Calculated properties

- thermal ALD of Ni2Al3 on Al-terminated Ni2Al3(10-11) from NiCp(NO), then Al(CH3)3, then H2, doses: 10 Pa for 2 s then 100 Pa for 10 s then 100 Pa for 10 s, with 5 s purges: a mean-field microkinetic model on rev-vdW-DF2 (worse than guessing on published processes) (remark: this model missed its lab check; growth from the precursor alone may be false; the model has no sink for the precursor's carbon, so any that stays limits growth; saturation is unsure, as dense layers rebuild the surface; no growth of Ni2Al3, with solid C favoured; that may be false, as this functional puts deposition too far uphill) net growth per cycle of aluminum at a deposition temperature of 200 °C 0.00 atoms/nm², net growth per cycle of nickel at a deposition temperature of 200 °C 0.00 atoms/nm², net growth per cycle of aluminum at a deposition temperature of 300 °C 0.0052 atoms/nm², net growth per cycle of nickel at a deposition temperature of 300 °C 0.00 atoms/nm²
- thermal ALD of Al3Ta on Al-terminated Al3Ta(110) from Ta((CH3)3CN)(N(CH3)2)3, then Al(N(CH3)2)3, then H2, doses: 10 Pa for 2 s then 100 Pa for 10 s then 100 Pa for 10 s, with 5 s purges: a mean-field microkinetic model on r2SCAN+rVV10//rev-vdW-DF2 (worse than guessing on published processes) (remark: this model missed its lab check; growth from the precursor alone may be false; the model has no sink for the precursor's carbon, so any that stays limits growth; saturation is unsure, as dense layers rebuild the surface; no growth of Al3Ta, with solid AlN favoured; that may be false, as this functional puts deposition too far uphill; the co-reactant alone keeps depositing its own metal; not yet steady) net growth per cycle of aluminum at a deposition temperature of 400 °C 0.96 atoms/nm², net growth per cycle of tantalum at a deposition temperature of 400 °C 0.016 atoms/nm²